Sb2Te5 [C2/m], sheet, 1 layer by rVV10 → ionization energy 5.27 eV
nickel gold tin antimonide NiAuSnSb, film with its surfaces parallel to the (11-20) planes, thickness t ≈ 10 Å (ordered-cell indices) by PBEsol → lattice constant a 5.318 Å, lattice constant b 7.134 Å, mean distance to the nearest neighbour 2.564 Å, height between the outermost atoms 8.284 Å
scandium titanium antimonide Sc4TiSb5, film with its surfaces parallel to the (001) planes, roughly 14 Å in thickness, a {100} face of the cubic parent, outermost scandium substituted with zirconium by WC → density of states within about 0.2 eV of the Fermi level 0.705 states/eV per atom
Ge3Sb2Se3Te3 [P1] by rVV10 → lattice constant a 4.177 Å, lattice constant b 4.177 Å, lattice constant c 21.14 Å